{"compound": "Zn3Re4Si5O6N10", "space_group": "R3m, #160", "system": "(11-20) slab", "method": "GGA-PBEsol", "VBM depth below vacuum [eV]": 5.30}
{"compound": "Al4Sb3As", "space_group": "Pmn21", "system": "(210) surface", "method": "r²SCAN+rVV10", "VBM depth below vacuum [eV]": 5.21}
{"compound": "HoWO4Br", "space_group": "P-1, #2", "system": "(001) slab", "method": "r²SCAN", "remark": "4f levels left out", "VBM depth below vacuum [eV]": 7.64}
{"compound": "CaPb2S3", "space_group": "C2/m, #12", "system": "(10-1) slab", "method": "r²SCAN+rVV10", "VBM depth below vacuum [eV]": 4.58}
{"compound": "Zr6SiBr12", "space_group": "R-3", "system": "(10-11) surface", "method": "r²SCAN+rVV10", "VBM depth below vacuum [eV]": 3.62}
{"compound": "ordered ZnIBr0.5Cl0.5", "space_group": "Cmc21, #36", "system": "(010) slab", "method": "r²SCAN", "VBM depth below vacuum [eV]": 6.14}
{"compound": "Sn6SiO8", "space_group": "P63mc, #186", "system": "(10-10) slab", "method": "r²SCAN", "VBM depth below vacuum [eV]": 5.21}
{"compound": "TaCu3Po4", "space_group": "P-43m", "system": "(100) surface", "method": "r²SCAN+rVV10", "VBM depth below vacuum [eV]": 4.23}